Simulation summary

[PBEsol molecular dynamics] Si(100)-(2×1), with one Cl on each dimer atom, one impact of a neutral 50 eV Ar atom, incident at 55° from the normal, on a line that passes 0.91 Å from Cl 1.9 Å above the top and 1.65 Å from Si 1.2 Å below the top, slab at 0 K (remark: not checked against measurements; one trajectory, not a mean): kinetic energy of the reflected Ar = 5.34 eV, share of its energy that the reflected Ar keeps = 10.7 %